Calculated properties

LAK on r2SCAN geometries predicts that an In atom (bonded to 6 O; 3.39 Å from the defect) at an O vacancy holding one H (charge -1; as H on metal; the missing O was bonded to 3 In; nearest metals In at 2.0 Å, In at 2.2 Å, In at 2.3 Å, Ga at 3.2 Å and Zn at 3.6 Å) in a-InGaZnO4 (low density, 4.75 g/cc) (remark: such values missed their lab check, which had only other elements; a learned potential made the glass; it may ionize in a larger cell; metals trap two of the electrons, and in HSE06 such forms are almost never as stable as charge +1) has a quadrupole coupling C_Q of ¹¹⁵In of -245 MHz.

rev-vdW-DF2 on r2SCAN+rVV10 geometries gives one He atom in densified amorphous SiO2 (at one cell's bottleneck, in a ring of 8 Si and 8 O atoms, centred 1.96 Å from the nearest atom of the undisturbed glass, closest contact He to O 2.23 Å) (remark: not checked against measurements; the glass is a bond-switching model) a barrier to permeation (highest point of the easiest path through the glass, relative to the free gas) of 0.36 eV and a barrier to diffusion (highest point of the easiest path through the glass, relative to the lowest site) of 0.42 eV.

r2SCAN+rVV10 gives the Wulff shape of polar orthorhombic (Pca21) HfO2 (polar axis c, with water at a chemical potential of -1.0 eV from a free molecule's energy at 0 K, built from the faces (001), (010), (011), (100), (101), (110), (111)) (remark: not checked against measurements) an area share of the (111) faces of 26 %, an area share of the (100) faces of 5 %, an area share of the (010) faces of 9 %, an area share of the (001) faces of 16 %, an area share of the (110) faces of 31 % and an area share of the (011) faces of 7 %.

rev-vdW-DF2 gives the band of the Si-H stretch of SiH bonded to two Si (one mode per cell) at the reacting site after the step Cl* + H* → HCl(g) (with both atoms from the first of two neighbouring top atoms that aren't dimerised (SiH-Cl and SiH-H); each site atom also has an outer H) on (2×1) Si(001) with H termination everywhere else (supercell cross-section 2.4 nm²) (remark: the product may have lower forms) a mean length of the stretching bonds of 1.505 Å.

rev-vdW-DF2 gives the surface step MoO(OH)I2* + H* → MoOI2* + H2O* on the (321) face of molybdenum (remark: this method missed its lab check; a bond is so stretched that an adsorbate may be little more than its pieces; the path may rise further; the barrier may be far too high, as the path may not begin at the reactant's lowest pose; only an estimate, as no saddle converged) an activation barrier from the separately adsorbed reactants of 1.91 eV.

r2SCAN+rVV10 gives the reaction [C2H5O]* + Ru(PhEt)(Et-chd) → [C2H5O]Ru(PhEt)* + Et-chd (Ru(PhEt)(Et-chd) = (1-ethyl-1,4-cyclohexadiene)(ethylbenzene)ruthenium) at a full inhibitor layer of ethanol (bound by EtOH → C2H5O* + ½ H2; 5.7 per nm²), less one molecule per cell, on bare Ru(0001) (1.57 nm² cell) (remark: not checked against measurements; a spectator ligand has slipped on or left its metal) a reaction energy (from the separated reactants to the separated products) of -0.28 eV.